Simulation summary

| crystal | space group | system | method | remark | result |
|---|---|---|---|---|---|
| SrHg2InBi | C2/m | -1% biaxial strain in the (010) plane | hybrid DFT (HSE06) | - | computed VBM–CBM gap 0.00 eV |
| chlorothiazide (C$_7$H$_6$ClN$_3$O$_4$S$_2$) | P1 | (001) biaxial strain, ε$_∥$ = +1.5%, ε$_⊥$ = 0 | DFT (LDA) | doubtful | electron effective mass 5.97 m_e |